lone Ag adatom at a step of V(110) whose edge runs along a close-packed row
functional: r2SCAN+rVV10
remark: this method missed its lab check on metal adatoms
energy change on adsorbing a free atom at the step's foot (negative if bound): -3.443 eV

single Sn adatom at a square-microfacet (A-type) step on the Re(0001) surface
functional: RPBE
remark: the same calculation in r2SCAN+rVV10 missed its lab check on metal adatoms
energy change on adsorbing a free atom at the step's foot (negative if bound): -4.495 eV

single Mn atom adsorbed at the B step edge (triangular microfacet) of Ir(111)
functional: r2SCAN+rVV10
remark: this method missed its lab check on metal adatoms; the program warned about an electronic state
energy change on adsorbing a free atom at the step's foot (negative if bound): -4.731 eV